compound; symmetry; functional; calculated least direct gap [eV]
antifluorite K₂O; Fm-3m, No. 225; r2SCAN+rVV10; 2.77